r²SCAN run on fluorine substituting for oxygen in amorphous indium zinc oxide with In:Zn = 1:5, charge -1, as a fluoride ion, with two electrons trapped near it, with F bonded to Zn at 2.03 Å, Zn at 2.05 Å, Zn at 2.11 Å (remark: a learned potential made the glass; in a larger cell the conduction band may take its electrons) finished: highest harmonic frequency from a partial Hessian of the defect atoms only = 372 1/cm, net Bader charge of that fluorine atom = -0.81 e
r²SCAN run on Cl on O's site in amorphous In-Ga-Zn oxide (In:Ga:Zn = 2:3:1), charge +1, as a chloride ion, with Cl bonded to Ga at 2.26 Å, In at 2.49 Å, In at 2.92 Å (remark: a learned potential made the glass) finished: highest harmonic frequency from a partial Hessian of the defect atoms only = 344 1/cm, net Bader charge of that chlorine atom = -0.67 e
r²SCAN run on F on O's site in amorphous In-Ga-Zn oxide (In:Ga:Zn = 10:1:1), charge +1, as a fluoride ion, with F bonded to In at 2.15 Å, In at 2.26 Å, In at 2.49 Å (remark: a learned potential made the glass) finished: highest harmonic frequency from a partial Hessian of the defect atoms only = 372 1/cm, net Bader charge of that fluorine atom = -0.80 e
r²SCAN run on interstitial Cl in amorphous InGaZnO4, charge -1, as a chloride ion, with Cl bonded to Zn at 2.30 Å, Zn at 2.51 Å, Zn at 2.68 Å (remark: a learned potential made the glass) finished: highest harmonic frequency from a partial Hessian of the defect atoms only = 302 1/cm, net Bader charge of that chlorine atom = -0.68 e
r²SCAN run on fluorine substituting for oxygen in amorphous indium zinc oxide with In:Zn = 1:2, q = +1, μ3-fluoride, Zn–F = 1.96, 2.00, 2.07 Å (remark: a learned potential made the glass) finished: highest harmonic frequency from a partial Hessian of the defect atoms only = 431 1/cm, net Bader charge of that fluorine atom = -0.78 e
r²SCAN run on F on O's site in amorphous In-Ga-Zn oxide (In:Ga:Zn = 2:1:3), charge -1, as a fluoride ion, with two electrons trapped near it, with F bonded to In at 2.11 Å, In at 2.49 Å (remark: a learned potential made the glass; in a larger cell the conduction band may take its electrons) finished: highest harmonic frequency from a partial Hessian of the defect atoms only = 359 1/cm, net Bader charge of that fluorine atom = -0.80 e
r²SCAN run on Cl_O in amorphous In-Ga-Zn-O (In:Ga:Zn = 3:1:1), charge +1, as a chloride ion, with Cl bonded to Ga at 2.30 Å, In at 2.57 Å, In at 2.63 Å, In at 2.81 Å (remark: a learned potential made the glass) finished: highest harmonic frequency from a partial Hessian of the defect atoms only = 301 1/cm, net Bader charge of that chlorine atom = -0.65 e
r²SCAN run on nitrogen substituting for oxygen in amorphous gallium zinc oxide with Ga:Zn = 1:5, charge -1, as a nitride ion, with N bonded to Zn at 1.87 Å, Zn at 1.93 Å, Zn at 1.97 Å, Zn at 1.99 Å (remark: a learned potential made the glass) finished: highest harmonic frequency from a partial Hessian of the defect atoms only = 646 1/cm, net Bader charge of that nitrogen atom = -1.51 e
r²SCAN run on interstitial Cl in amorphous In-Ga-Zn oxide (In:Ga:Zn = 1:1:2), charge -1, as a chloride ion, with Cl bonded to In at 2.59 Å, Zn at 2.71 Å, In at 2.90 Å (remark: a learned potential made the glass) finished: highest harmonic frequency from a partial Hessian of the defect atoms only = 233 1/cm, net Bader charge of that chlorine atom = -0.70 e
r²SCAN run on F_i in a-Ga2O3, q = -1, fluoride, d(F–Ga) = 1.92 Å, 1.92 Å (remark: a learned potential made the glass) finished: highest harmonic frequency from a partial Hessian of the defect atoms only = 493 1/cm, net Bader charge of that fluorine atom = -0.78 e
r²SCAN run on water molecule taken up intact or as two OH groups by an amorphous oxide of indium, gallium and zinc in the atomic ratio 1:3:2, charge 0, as two hydroxyls, with O bonded to Zn at 2.09 Å, In at 2.27 Å, In at 2.31 Å, and O bonded to Ga at 2.00 Å, Ga at 2.05 Å (remark: a learned potential made the glass) finished: highest harmonic frequency from a partial Hessian of the defect atoms only = 3710 1/cm, average net Bader charge on that O = -1.26 e
r²SCAN run on O_i in a-In2O3, charge -2, as an oxide ion, with O bonded to In at 2.06 Å, In at 2.13 Å, In at 2.23 Å, In at 2.36 Å (remark: a learned potential made the glass) finished: highest harmonic frequency from a partial Hessian of the defect atoms only = 604 1/cm, net Bader charge of that oxygen atom = -1.26 e
r²SCAN run on F at an interstitial site in amorphous In-Ga oxide (In:Ga = 3:1 at. ratio), q = -1, fluoride, d(F–In) = 2.20 Å, 2.25 Å (remark: a learned potential made the glass) finished: highest harmonic frequency from a partial Hessian of the defect atoms only = 339 1/cm, net Bader charge of that fluorine atom = -0.80 e
r²SCAN run on fluorine substituting for oxygen in amorphous indium gallium oxide with In:Ga = 1:1, q = +1, fluoride, d(F–Ga) = 1.98 Å, 2.07 Å (remark: a learned potential made the glass) finished: highest harmonic frequency from a partial Hessian of the defect atoms only = 320 1/cm, net Bader charge of that fluorine atom = -0.80 e
r²SCAN run on F at an interstitial site in amorphous In-Ga oxide (In:Ga = 1:5 at. ratio), charge state -1, F⁻ ion bound to one Ga at 1.95 Å and one In at 2.16 Å (remark: a learned potential made the glass) finished: highest harmonic frequency from a partial Hessian of the defect atoms only = 373 1/cm, net Bader charge of that fluorine atom = -0.78 e
r²SCAN run on fluorine substituting for oxygen in amorphous indium gallium oxide with In:Ga = 2:1, charge -1, as a fluoride ion, with two electrons trapped near it, with F bonded to In at 2.16 Å, In at 2.20 Å, In at 2.41 Å (remark: a learned potential made the glass; in a larger cell the conduction band may take its electrons) finished: highest harmonic frequency from a partial Hessian of the defect atoms only = 354 1/cm, net Bader charge of that fluorine atom = -0.80 e